Calculated properties

At the DFT-HSE06 level, a Si dangling bond (backed by two Si and one O) near the interface of HfSiO4 on Si(001) (0.6 Å into the Si from interface 2, the lower (001) face of Si against HfSiO4) (remark: one site in one model; shallow levels aren't counted) shows an equilibrium charge state at E_F = E_VBM of Si of 1 e and a stable charge state with the Fermi level at the conduction band minimum of Si of 0.00 e.